DFT results

HSE12s gives a (100)-oriented surface of Ca2Ir2In [P4/mbm, #127] (10.3 Å thick film) a calculated band gap of 0.00 eV.
M06-SX predicts that Ti2SnS4Te2 [Cm] has a calculated band gap of 0.00 eV.
PBEsol gives the (001) surface of Zr6Zn5In [Immm] (6.5 Å film) a calculated band gap of 0.00 eV.
PBEsol gives the (001) surface of MoPd12 [Im-3] (7.3 Å film) a calculated band gap of 0.00 eV.
SOGGA predicts that BaCaZn2Ge2 [P-3m1, #164] has a calculated band gap of 0.00 eV.
HSE03 predicts that the (001) surface of VMo4 [C2/m] (8.0 Å film) has a calculated band gap of 0.00 eV.
r2SCAN predicts that a (100) slab of BaAu2InSn (approx. thickness 9 Å, Ag instead of the outermost Au) has a calculated band gap of 0.00 eV.
HSE06+D3(BJ) predicts that ZrNbSe4 [P2/m] has a calculated band gap of 0.00 eV.
GW (G₀W₀@r²SCAN) predicts that a sheet of Cr2Se2ClI [Pmm2] (1 layer) has a calculated band gap of 1.86 eV.
r²SCAN+SOC predicts that a (11-20)-oriented surface of BaIr [P6_3/mmc, #194] (10.9 Å thick film) has a calculated band gap of 0.00 eV.
OFR2 predicts that a (110)-oriented surface of Ca4ZnAl [P4/mmm, #123] (10.4 Å thick film) has a calculated band gap of 0.00 eV.
PBEsol gives a (11-20) film of Ag3Al (about 9 Å thick, with Zn for the outermost Ag) a calculated band gap of 0.00 eV.